[HSE06 hybrid DFT] N_Ge at a Ge dangling-bond site backed by three Ge atoms near the Ge(001)/GeO2 interface, d_int = 1.4 Å (in Ge, from interface #2) (remark: one site in one model; this method missed its lab check): a_iso (73Ge, atom with the most spin, q = -1) = -315.3 MHz